DFT results

| formula | system | theory | remark | W 4f7/2 core-level binding energy relative to EF (calibrated against one experimental peak) [eV] | W 4f7/2 binding energy shift relative to the substrate peak [eV] |
|---|---|---|---|---|---|
| bare W(110) | surface W atom (bonded to 10 W, and to Al of the adsorbate; level with the adsorbate-free surface's top heavy atom; one of 2 alike) beside reacted AlMe2(OiPr) (split into C4H10AlO (on W) and CH3 (on W)), coverage 0.88 per nm² | PBEsol ΔSCF on r2SCAN+rVV10 geometries | its lab check passed, but had no case like this; other products may be lower | 31.00 | -0.39 |